At the r2SCAN+rVV10 level, Rb2OsBr2Cl4 in Fmmm shows an energy above hull of 3 meV/atom, a cohesive energy of 3.42 eV/atom, a density of 4.37 g/cm³ and a formation energy with spin-orbit coupling of -1.379 eV/atom.

According to r2SCAN+rVV10, CsAgCdTe2 in I-4m2 has an energy above hull of 0.0 meV/atom, a cohesive energy of 2.78 eV/atom, a density of 6.10 g/cm³ and a formation energy with spin-orbit coupling of -0.718 eV/atom.

At the r2SCAN level, Ag3Pd in I4/mmm shows an absorption of a small sphere in water (400 to 700 nm) of 28 μm²/μm³ and an absorption of a small sphere in water (700 to 1350 nm) of 5.0 μm²/μm³.

According to r2SCAN+rVV10, CaSn2Cl6 in P21/c has a calculated least direct gap of 3.94 eV and a calculated band gap with spin-orbit coupling of 3.60 eV.

According to r2SCAN+rVV10 shifted to the HSE06 gap, cesium strontium iodide in Cmcm has a refractive index at long wavelengths of 1.84, an electronic permittivity of 3.37, a refractive index at 589 nm of 1.88, a birefringence at long wavelengths of 0.008, a birefringence at 589 nm of 0.009 and a Abbe number of 27.

According to r2SCAN+rVV10, GaY6Sb2 in P-62m has an electrons per atom (filled shells, Y 4d) of 2.1, a band centre from the Fermi level (filled shells, Y 4d) of -1.92 eV, an electrons per atom (filled shells, Ga 4s) of 1.1, a band centre from the Fermi level (filled shells, Ga 4s) of -6.50 eV, an electrons per atom (filled shells, Ga 4p) of 2.6 and a band centre from the Fermi level (filled shells, Ga 4p) of -1.75 eV.

At the r2SCAN level, GaLa3 in Pm-3m shows a states at the Fermi level of 1.44 per eV per atom.

At the r2SCAN level, HfPS in Immm shows a reflectance (450 nm) of 41 %, a reflectance (550 nm) of 35 %, a reflectance (633 nm) of 31 % and a reflectance (650 nm) of 31 %.

According to r2SCAN, Zn2Pd8Nb in C2/m has a states at the Fermi level per eV per atom of its element (Nb 4d) of 1.53, a states at the Fermi level per eV per atom of its element (Pd 4d) of 0.35 and a states at the Fermi level per eV per atom of its element (Zn 3d) of 0.012.

According to r2SCAN, Y5Lu11O24 in P1 has a mean Bader basin volume (Lu) of 12.3 Å³, a mean Bader basin volume (Y) of 12.8 Å³ and a mean Bader basin volume (O) of 15.4 Å³.

At the r2SCAN level, ordered Hf0.8Zr0.2Rh in P4/mmm shows an interband ε2 (3 eV) of 8.6 and an interband ε2 (5 eV) of 13.

At the r2SCAN shifted to the HSE06 gap level, Ga3Ca3SbSi2O14 in P321 shows a refractive index at long wavelengths of 1.73, an electronic permittivity of 3.01, a refractive index at 589 nm of 1.75, a birefringence at long wavelengths of 0.020, a birefringence at 589 nm of 0.020 and a Abbe number of 56.

At the HSE06 level, vanadium antimonate in P21/c shows a calculated band gap of 2.56 eV.

According to r2SCAN+rVV10, C18H10O4 in P-1 has an energy of formation of -0.18 eV/atom.

At the r2SCAN level, thallium copper carbonate in P21/c shows a shear modulus of 15.6 GPa, a Young's modulus of 39.2 GPa, a Poisson ratio of 0.26, a density of 6.21 g/cm³, a hydrostatic bulk modulus of 26.6 GPa and a universal anisotropy index of 0.50. Measurements on it find a density of 6.21 g/cm³ (single crystal).

At the r2SCAN level, InRh3Sc2 in P-3m1 shows an absorption of a small sphere in water (400 to 700 nm) of 18 μm²/μm³ and an absorption of a small sphere in water (700 to 1350 nm) of 5.4 μm²/μm³.

At the r2SCAN+rVV10 level, AgNaK2Se2 in Ibam shows a mean Bader basin volume (K) of 22.6 Å³, a mean Bader basin volume (Na) of 9.4 Å³, a mean Bader basin volume (Ag) of 22.1 Å³ and a mean Bader basin volume (Se) of 41.5 Å³.

At the r2SCAN level, PdAgCaF6 in C2/c (remark: Some of its fitted couplings may be false, so none of these values can be relied on) shows a mean spins with what they induce (Pd) of 1 μB.

According to HSE06, orthorhombic lithium titanyl phosphate has a calculated least direct gap of 5.12 eV and a calculated band gap with spin-orbit coupling of 5.08 eV.

According to r2SCAN+rVV10, C8H9F2N3O4 in P21 has an electrons per atom (filled shells, C 2p) of 2.3, a band centre from the valence band top (filled shells, C 2p) of -5.56 eV, an electrons per atom (filled shells, H 1s) of 0.7, a band centre from the valence band top (filled shells, H 1s) of -5.53 eV, an electrons per atom (filled shells, O 2p) of 4.6 and a band centre from the valence band top (filled shells, O 2p) of -3.07 eV.

At the r2SCAN shifted to the HSE06 gap level, Cu5Cs3O4 in P21/c shows a refractive index at 589 nm (perpendicular to the ab plane) of 2.01, a refractive index at 589 nm (along b) of 2.04 and a refractive index at 589 nm (along a) of 2.05.

According to r2SCAN, Cu2ScP2 in P-3m1 has a nearest neighbours (Cu–P) of 2.30 Å and a nearest neighbours (Sc–P) of 2.69 Å.

According to r2SCAN+U+rVV10, SnCr2Cs3Cl9 in C2 has an energy above hull of 21 meV/atom, a density of 3.66 g/cm³ and a formation energy with spin-orbit coupling of -1.740 eV/atom.

According to r2SCAN, platinum digermanide in P-1 has a states at the Fermi level of 0.27 per eV per atom.